Calculated properties

formula, method, remark, result
Bi adatom on bare InAs(110), rev-vdW-DF2, the same calculation in r2SCAN+rVV10 missed its lab check on barriers, hopping diffusion barrier along the second easiest direction 1.070 eV
a single Pt adatom on Al(110), r2SCAN+rVV10, "this method missed its lab check on barriers; the adatom is metastable, as it's lower once it enters or rearranges the surface", "hopping diffusion barrier along the second easiest direction 1.885 eV; adatom–surface atom exchange barrier, E_ex 0.559 eV"